TiCl4 on the bare (110) surface of rutile SnO2, molecularly adsorbed at 0.78 per nm²; r2SCAN+rVV10 (remark: partly dissociated, with a bond stretched by over 18%; at best metastable, as a reacted form is lower in r2SCAN+rVV10); shortest Cl-Sn bond length between adsorbate and surface: 2.47 Å; shortest Ti-O bond length between adsorbate and surface: 2.04 Å; largest Ti-Cl bond length change upon adsorption: 0.447 Å